First-principles data

Formula  System  Functional  Remark  ¹⁷O quadrupole coupling constant (C_Q) [MHz]  Asymmetry ηQ of the quadrupole coupling tensor
InGaZnO₄ in the amorphous phase  O atom (bonded to 2 In, 1 Ga and 1 Zn; 2.71 Å from the defect) at an O vacancy (charge 0; the missing O was bonded to 2 In and 1 Ga; nearest metals In at 1.9 Å, In at 1.9 Å, Ga at 3.0 Å, In at 3.1 Å and Ga at 3.5 Å)  r²SCAN  such values missed their lab check; a learned potential made the glass  4.87  0.35